Task: estimate the PBE+D3(BJ) result for a (10-10)-oriented surface of w-aluminum nitride (16.1 Å thick film).
Answer: theoretical minimum direct band gap 2.933 eV
When bulk AlN (2H, P63mc) is measured, the band gap is 6.2 eV (300 K).

Q: What does SCAN give for a (010)-oriented surface of SnGeN2 (Ima2, No. 46) (11.7 Å thick film)?
A: The theoretical minimum direct band gap is 1.287 eV.

Q: What does r²SCAN give for spinel magnesium indium oxide (Fd-3m, No. 227)?
A: The theoretical largest energy gap near the Fermi level is 2.577 eV and the theoretical electronic gap between occupied and empty levels is 2.577 eV.

Q: What does GGA-PBEsol give for a P substitutional on O in HCaOCl (P6_3mc, No. 186) (25% P substitution) (remark: doubtful)?
A: The net magnetic moment of the simulation cell (spin only) is 0.467 Bohr magnetons and the maximum atom-resolved spin moment is 0.164 Bohr magnetons.

Task: estimate the r²SCAN result for Sr4Hf3ZrO12 (P4/m, No. 83) (remark: doubtful: it includes the strain energy of another functional's geometry).
Answer: energy of mixing ΔE_mix (reference states: SrHfO3 and SrZrO3, both in space group I4/mcm) 0.345 meV/atom

Task: estimate the DFT-LDA result for a sheet of BN (boron nitride) (P-6m2, No. 187) (number of layers: 1).
Answer: formation energy per atom -1.54 eV/atom

Q: What does PET-OMat-S (machine-learned potential) give for a neutral Si vacancy (site 3 of 5) in PbGeSi14 (P-42m, No. 111) (32-atom simulation cell, with respect to the elemental phases)?
A: The formation enthalpy is 2.72 eV.

Q: What does DFT-LDA give for a sheet of TiSSe (P63mc) (3 layers) (remark: doubtful)?
A: The electron affinity χ is 6.16 eV.

Task: estimate the DFT-LDA result for a sheet of VSnS4 (C2/m) (2 layers) (remark: doubtful: the cells may differ in a second way, such as a distortion that only some of them made, so their differences needn't come from the stated change).
Answer: electron work function 6.22 eV

Q: What does GGA-PBE give for CoPdAs (Pnma)?
A: The DOS within ~0.4 eV of EF is 0.486 states/eV per atom.

Q: What does HSE06@PBE give for Te5Se (C2, No. 5)?
A: The theoretical VBM–CBM gap is 0.66 eV.

Task: estimate the rev-vdW-DF2 result for a neutral Si vacancy in orthorhombic silicon diselenide (biaxially strained by +1.5% in the (100) plane, cell of 36 atoms).
Answer: mean outward relaxation of the nearest neighbours around the defect -0.400 Å and displacement d_max of the most displaced host atom 0.516 Å

Q: What does GGA-PBEsol give for SrPd2As2 (P4/nmm)?
A: The a is 4.390 Å, the cell length c is 10.10 Å, the D_calc is 7.686 g/cm³, the mean nearest-neighbor separation is 2.675 Å and the min. internuclear distance is 2.478 Å.

Task: estimate the revTPSS result for a neutral Hf interstitial in Hf2ZrS4Se2 (C2/m) (27-atom cell, from the pure elements) (remark: doubtful: it includes the strain energy of another functional's geometry).
Answer: formation enthalpy -1.37 eV

Task: estimate the PBE+D3(BJ) result for a sheet of Sn3SeS5 (R3, No. 146) (layer count 2) (remark: doubtful).
Answer: electron affinity χ 5.33 eV

Task: estimate the r2SCAN+D3(BJ) result for a sheet of CaCdBr4 (C2/m, No. 12) (layer count 2).
Answer: electron affinity χ 3.88 eV